TaFe2 (P63/mmc) by r²SCAN → E_form -0.08 eV/atom; vs expt.: formation enthalpy -57.8 kJ/mol
Ni4CoO8 (C2/m) by r2SCAN+U → largest local moment 1.56 μ_B, magnitude of the spin polarization at the Fermi level 100 %
NbTe₃ (Cmcm) by r2SCAN, from the Fermi surface → mean plasma energy ħω_p 3.13 eV
Cu₂SnTh₂ (Cmmm), (111) face by r²SCAN → work function Φ 3.57 eV
IrLi₃ (Fm3̄m), (311) face by r²SCAN → work function Φ 2.64 eV
O₄VZr (P2/c) by r²SCAN → bulk modulus B 236 GPa
Zr2TiC3 (P-3m1), (10-12) surface by r²SCAN → work function Φ 4.18 eV
Ba₂BiLuO₆ (R3̄) by r²SCAN (remark: without LO-TO splitting) → highest-frequency Γ mode without LO–TO splitting 687 cm^-1